Simulation summary

r2SCAN predicts that the (110) surface of NbAlC [P4/nmm] (11.1 Å film) has a mean distance to the nearest neighbour of 2.074 Å, a distance between the film's outermost nuclei of 9.155 Å and a shortest distance between two atoms of 2.010 Å. r2SCAN predicts that an AuCoHf₂(010) slab [P2₁/m, No. 11] (d_slab = 8.3 Å) has a mean distance to the nearest neighbour of 2.544 Å, a distance between the film's outermost nuclei of 6.395 Å and a shortest distance between two atoms of 2.465 Å. HSE06 gives the (100) surface of BaSn2Te3 [C2/c] (14.0 Å film) a mean distance to the nearest neighbour of 2.996 Å, a distance between the film's outermost nuclei of 12.43 Å and a shortest distance between two atoms of 2.749 Å. r2SCAN gives an In₂CuNiPd(112̄0) slab [P3m1, No. 156] (d_slab = 8.6 Å) a mean distance to the nearest neighbour of 2.544 Å, a distance between the film's outermost nuclei of 6.944 Å and a shortest distance between two atoms of 2.491 Å. r2SCAN predicts that the (110) surface of MoP [I41md] (4.5 Å film) has a mean distance to the nearest neighbour of 2.405 Å, a distance between the film's outermost nuclei of 3.617 Å and a shortest distance between two atoms of 2.364 Å. PBEsol gives a (110)-oriented film of ZnAuPd₂ (thickness ≈ 9 Å, Cu substituted for the outermost Au) a mean distance to the nearest neighbour of 2.588 Å, a height between the outermost atoms of 6.583 Å and a distance from a replaced site to the nearest atom of the rest of the film of 2.553 Å. r2SCAN predicts that the (110) surface of Fe2NiP [I-4] (12.5 Å film) has a mean distance to the nearest neighbour of 2.229 Å, a distance between the film's outermost nuclei of 10.82 Å and a shortest distance between two atoms of 2.138 Å. r2SCAN predicts that a Cu₂PtCo(100) slab [I4/mmm, No. 139] (d_slab = 5.5 Å) has a mean distance to the nearest neighbour of 2.554 Å, a distance between the film's outermost nuclei of 3.626 Å and a shortest distance between two atoms of 2.541 Å. r2SCAN gives a Co₂RhLa₆(112̄0) slab [P3̄1m, No. 162] (d_slab = 3.5 Å) a mean distance to the nearest neighbour of 2.552 Å, a distance between the film's outermost nuclei of 1.383 Å and a shortest distance between two atoms of 2.459 Å. PBEsol gives a (100)-oriented film of RhRu₅ (~12 Å slab cut parallel to {10-11} of the hexagonal parent structure, with Ag occupying the outermost Ru sites) a mean distance to the nearest neighbour of 2.599 Å, a height between the outermost atoms of 11.12 Å and a distance from a replaced site to the nearest atom of the rest of the film of 2.673 Å. PBEsol gives a (010) film of Ca2VO4 (about 14 Å thick (on the ordered crystal's own axes), with Sr for the outermost Ca) a mean distance to the nearest neighbour of 2.028 Å, a height between the outermost atoms of 12.62 Å and a distance from a replaced site to the nearest atom of the rest of the film of 2.275 Å. PBEsol gives a Ga₂IrCr(110) slab [Fm3̄m, No. 225] (d_slab = 8.5 Å) a mean distance to the nearest neighbour of 2.566 Å, a distance between the film's outermost nuclei of 6.829 Å and a shortest distance between two atoms of 2.519 Å. r2SCAN gives an Au₆PdMg(100) slab [I4/mmm, No. 139] (d_slab = 4.0 Å) a mean distance to the nearest neighbour of 2.777 Å, a distance between the film's outermost nuclei of 2.091 Å and a shortest distance between two atoms of 2.650 Å. r2SCAN predicts that a MoN₂(112̄0) slab [P6̄m2, No. 187] (d_slab = 11.5 Å) has a mean distance to the nearest neighbour of 1.596 Å, a distance between the film's outermost nuclei of 10.12 Å and a shortest distance between two atoms of 1.314 Å. r2SCAN predicts that a Zn₃Ni₂IrZr₃(101̄0) slab [P6̄2m, No. 189] (d_slab = 12.2 Å) has a mean distance to the nearest neighbour of 2.561 Å, a distance between the film's outermost nuclei of 10.53 Å and a shortest distance between two atoms of 2.478 Å. HSE06 gives an ordered Mg₀.₅Cd₀.₅S₀.₂₅Te₀.₇₅(010) slab [Cm, No. 8] (d_slab = 4.4 Å) a mean distance to the nearest neighbour of 2.575 Å, a distance between the film's outermost nuclei of 3.194 Å and a shortest distance between two atoms of 2.360 Å. r2SCAN gives the (001) surface of HfPt2 [I4/mmm] (13.0 Å film) a mean distance to the nearest neighbour of 2.793 Å, a distance between the film's outermost nuclei of 11.42 Å and a shortest distance between two atoms of 2.791 Å. PBEsol gives a Li₆S₂Se(101) slab [I4/mmm, No. 139] (d_slab = 7.9 Å) a mean distance to the nearest neighbour of 2.427 Å, a distance between the film's outermost nuclei of 7.208 Å and a shortest distance between two atoms of 2.395 Å. HSE06 predicts that the (11-20) surface of YCuSe2 [P3m1] (8.1 Å film) has a mean distance to the nearest neighbour of 2.492 Å, a distance between the film's outermost nuclei of 6.628 Å and a shortest distance between two atoms of 2.375 Å. PBEsol gives a Hg(101̄0) slab [P6₃/mmc, No. 194] (d_slab = 11.0 Å) a mean distance to the nearest neighbour of 3.138 Å, a distance between the film's outermost nuclei of 10.63 Å and a shortest distance between two atoms of 3.112 Å. r2SCAN predicts that a CuAu₂Ta(110) slab [P4mm, No. 99] (d_slab = 6.1 Å) has a mean distance to the nearest neighbour of 2.679 Å, a distance between the film's outermost nuclei of 4.331 Å and a shortest distance between two atoms of 2.599 Å. r²SCAN+D3(BJ) gives a sheet of 1T-HfTe2 [P-3m1] (2 layers) a mean distance to the nearest neighbour of 2.880 Å, a height between the outermost atoms of 10.26 Å and a mean spacing of the layers of 6.778 Å. r2SCAN gives a TaScO₄(001) slab [P2₁, No. 4] (d_slab = 10.3 Å) a mean distance to the nearest neighbour of 1.992 Å, a distance between the film's outermost nuclei of 9.414 Å and a shortest distance between two atoms of 1.938 Å. r2SCAN gives a PdCoV₂(110) slab [P4/mmm, No. 123] (d_slab = 5.5 Å) a mean distance to the nearest neighbour of 2.444 Å, a distance between the film's outermost nuclei of 3.906 Å and a shortest distance between two atoms of 2.325 Å.